We ran DFT-LDA on Bi substituting for Mg (11-fold site) in β′-Mg9Si5 (1 in every 18 substituted) (remark: doubtful: it includes the strain energy of another functional's geometry) and found that its ΔE_sub is 1.22 eV.
When Na substituting for Ba (site 2 of 2) in 6H-FeBaO3 (P6_3/mmc, hexagonal) (1 in every 6 substituted) is calculated with GGA-PBEsol, the ΔE_sub is 4.14 eV.
We ran GGA-PBEsol on Te substituting for Mg in layered hexagonal MoMgN2 (1 in every 8 substituted) and found that its ΔE_sub is 8.83 eV.
When Ga substituting for Ge in zinc germanate (I4_1/amd, tetragonal) (1 in every 4 substituted) is calculated with HSE (remark: doubtful: it includes the strain energy of another functional's geometry), the ΔE_sub is 1.98 eV.
When Ru substituting for Cu in CuCaO2 (P4/mmm, tetragonal) (1 in every 8 substituted) is calculated with HSE (remark: doubtful: it includes the strain energy of another functional's geometry), the ΔE_sub is -2.39 eV.
When Sb substituting for Sn (site 1 of 4) in SnGe (R3m, rhombohedral) (1 in every 16 substituted) is calculated with DFT-LDA (remark: doubtful: it includes the strain energy of another functional's geometry), the ΔE_sub is 0.57 eV.
We ran PET-OMat-S (machine-learned potential) on Cr substituting for Ti in TiS (P63/mmc) (1 in 18) and found that its ΔE_sub is 2.11 eV.
We ran GGA-PBEsol on Bi substituting for Ta in Ca2Ta2O7 (Fd-3m) (1 in 8) and found that its ΔE_sub is 7.61 eV.
We ran HSE on Cd substituting for Ag in chalcopyrite silver gallium selenide (1 in every 10 substituted) and found that its ΔE_sub is 0.56 eV.
When Al substituting for Pb in PbPdTi (F-43m, cubic) (1 in every 8 substituted) is calculated with OFR2 (remark: doubtful: it includes the strain energy of another functional's geometry), the ΔE_sub is -0.37 eV.
When Gd substituting for Y in Zn3Cu2Y (P6/mmm, hexagonal) (1 in every 6 substituted) is calculated with HSE, the ΔE_sub is 0.18 eV.
We ran r2SCAN+rVV10 on Cd substituting for Al in Heusler AlAu2Sc (1 in every 8 substituted) and found that its ΔE_sub is 0.29 eV.
We ran MACE-MPA-0 (machine-learned potential) on Hg substituting for In in ReInBa2O6 (Fm-3m, cubic) (1 in every 4 substituted) (remark: doubtful) and found that its ΔE_sub is 2.22 eV.
When Fe substituting for Cu in Al6CuRu3 (C2, monoclinic) (1 in every 4 substituted) is calculated with HSE, the ΔE_sub is 0.16 eV.
When Sb substituting for Si in HfSiC2 (P-4m2, tetragonal) (1 in every 8 substituted) is calculated with r2SCAN+SOC (remark: doubtful: it includes the strain energy of another functional's geometry), the ΔE_sub is 2.27 eV.
We ran r2SCAN+rVV10 on Mn substituting for Cd (next to 1 Se and 3 Te) in Hg2Cd2SeTe3 (Pm, monoclinic) (1 in every 8 substituted) (remark: doubtful: it includes the strain energy of another functional's geometry) and found that its ΔE_sub is -0.17 eV.
We ran HSE on Sn substituting for Ge in Sr3GeN3 (R-3, rhombohedral) (1 in every 6 substituted) and found that its ΔE_sub is 0.90 eV.
When Si substituting for Bi in dreyerite (bismuth vanadate) (1 in every 6 substituted) is calculated with GGA-PBEsol, the ΔE_sub is -0.32 eV.
We ran HSE on P substituting for Se (next to 1 Mn and 2 Pt) in a sheet of Pt2MnSe6 (1 in every 18 substituted) and found that its ΔE_sub is 1.17 eV.
We ran BLYP on F substituting for O in Bi2Sr5O2 (P4/mmm, tetragonal) (1 in every 8 substituted) (remark: doubtful: it includes the strain energy of another functional's geometry) and found that its ΔE_sub is -0.07 eV.
We ran PET-OMat-S (machine-learned potential) on Hf substituting for Nb (site 2 of 3) in Nb5ZrC5 (P-1, triclinic) (1 in every 15 substituted) and found that its ΔE_sub is -0.73 eV.
When Bi substituting for Ge in TiCuGe (I4/mmm, tetragonal) (1 in every 18 substituted) is calculated with GGA-PBEsol, the ΔE_sub is 1.93 eV.
When Ge substituting for In (site 1 of 2) in GaIn4ScN6 (P3, trigonal) (1 in every 12 substituted) is calculated with HSE (remark: doubtful: it includes the strain energy of another functional's geometry), the ΔE_sub is 0.12 eV.
When Cd substituting for Ga (next to 3 As and 1 P) in Al2Ga3P2As3 (C2, monoclinic) (1 in every 9 substituted) is calculated with HSE, the ΔE_sub is 1.79 eV.